Calculations on an N atom (in a molecule with no bond to the surface; bonded to 2 H and N; accepting an H bond from O) of intact adsorbed tBuNHNH2 on (101)-oriented α-cristobalite SiO₂ with a single-silanol surface concentration of 4.9 × 10¹⁴ cm⁻² (0.61 nm⁻² coverage) with PBEsol ΔSCF on r2SCAN+rVV10 geometries (remark: not checked against measurements) yield a core-level N 1s binding-energy shift (relative to N bonded to 2 H and N in gaseous tBuNHNH2) of 0.71 eV.

Calculations on a t-HfO₂ (101) slab in vacuum (P42/nmc, 5 cation layers) (1 O removed from each face of the 45 Å² slab cell with 2 F added for each one, indexed using cell edges of 3.6, 3.6 and 5.2 Å) with one-shot HSE06 on r2SCAN+rVV10 orbitals and geometries (remark: not checked against measurements; the bare film is only metastable; it may have no barrier to the lower form; only metastable) yield a substitution energy per O replaced with 2 F, relative to the clean slab, with HF as reactant and H₂O as by-product (negative if exothermic) of -2.486 eV and a ΔIP vs. bare film (bulk VBM reference, mean of both surfaces) of 0.77 eV.

With optB86b-vdW on r2SCAN geometries, we obtain for vacancy-assisted Sb migration in tungsten (Im-3m) (substitutional on the W site, paired with V_W) (remark: the same calculation in r2SCAN missed its lab check on differences between solutes) a diffusion activation energy at the equilibrium vacancy concentration of 4.66 eV and an activation energy for diffusion with a frozen-in vacancy concentration of 1.39 eV.

Calculations on an O atom (in C12H10Co2O6; bonded to C, and to Al of the surface; O-C 1.19 Å, O-surface Al 2.02 Å) of reacted dicobalt hexacarbonyl tert-butylacetylene (rearranged) on bare AlN(10-10) (coverage 0.59 per nm²) with HSE06 ΔSCF on r2SCAN+rVV10 geometries (remark: not checked against measurements; other products may be lower; less sure, as electrons probably drifted into a level that the hole pulls down) yield a core-level O 1s binding-energy shift (relative to O bonded to C in gaseous CCTBA) of -0.74 eV.

Calculations on Zr migration by the vacancy mechanism in Ti3SiC2 (P63/mmc) (on Si's site, paired with a vacancy of Si) with optB86b-vdW on r2SCAN geometries (remark: the same calculation in r2SCAN missed its lab check; diffusion in real samples may be far faster) yield an equilibrium-vacancy diffusion activation energy with μ_Si set to bulk Si of 3.36 eV.

Calculations on an ordered monolayer of the phosphonic acid C10H6F17O3P (R-PO(OH)2 → RPO3* + H2, R = 1H,1H,2H,2H-perfluorodecyl) on clean Ag(111) (molecules packed at 2.32 per nm², 1 to a cell) with BEEF-vdW on rev-vdW-DF2 geometries (remark: this kind of calculation missed its lab check; such changes were mostly too negative) yield a ΔΦ of 2.00 eV.

With HSE06 at r2SCAN's lattice, we obtain for Al-site Li in alpha-alumina (R-3c) (q = -2, point group C3) a mean separation of the defect's lithium atom from 3 neighbouring oxygen atoms of 1.910 angstrom.

With LAK with a full core hole on r2SCAN geometries, we obtain for an O atom (of a hydroxyl; neighbours Ga at 1.92 Å (which has 5 O), Zn at 2.00 Å (4 O), In at 2.35 Å (6 O); H at 1.008 Å; 1.01 Å from the defect) at interstitial H (charge +1; as a hydroxyl; nearest metals Zn at 2.4 Å, Ga at 2.4 Å, Zn at 2.6 Å, In at 2.7 Å and Ga at 2.8 Å) in amorphous In-Ga-Zn oxide (In:Ga:Zn = 1:1:4) (1 eV broadening, energy scale calibrated to ZnO's measured peak) (remark: such values missed their lab check; a learned potential made the glass; includes a lasting rearrangement of the glass) an oxygen K-edge photoabsorption onset (defined by σ reaching 0.25 Mb) of 534.10 eV, an intensity-weighted mean energy of the O K-edge absorption (528–548 eV) of 539.63 eV, an O K-edge NEXAFS peak position (1st of 3) of 535.8 eV, an absorption peak position E_peak at the O K edge (peak 2 of 3) of 539.4 eV and an energy of the 3rd of 3 absorption maxima at the oxygen K edge of 546.9 eV.